DFT results

Cs2RbAsF6 (Fm-3m), +0.8% uniaxial strain along [110]; hybrid DFT (HSE06); lowest optical phonon at the zone centre (negative if imaginary): -79.02 cm⁻¹
ordered Al0.5Ga1.5Se2Te (Cm, No. 8); hybrid DFT (HSE06) (remark: without LO-TO splitting); top optical phonon: 398 cm⁻¹
GaNiO3 (P6_3/mmc, No. 194), +1% (11-20) biaxial strain, out-of-plane dimension fixed; rev-vdW-DF2; net moment: 0.20 μB per atom
Zn4HgCdSe6 (P3m1, No. 156); Stillinger-Weber (force field) (remark: without LO-TO splitting); top optical phonon: 328 cm⁻¹
VMg4O5 (I4/m, No. 87); DFT (r2SCAN) (remark: not the ground state); lowest optical phonon at the zone centre (negative if imaginary): 266.6 cm⁻¹
AgYSrSe3 (Cmcm, No. 63); DFT (LDA) (remark: doubtful: it includes the strain energy of another functional's geometry); energy of formation: -1.53 eV per atom
TaPt (P4/mmm); HISS (remark: without LO-TO splitting); top optical phonon: 169 cm⁻¹
Rb4Se3S (P3m1); DFT (LDA); elastic constant C13: 11.15 GPa; elastic constant C33: 16.88 GPa; elastic constant C44: 11.98 GPa; Poisson's ratio (Hill average): 0.285; longitudinal speed of sound in a polycrystal: 2.823 km/s; transverse speed of sound in a polycrystal: 1.549 km/s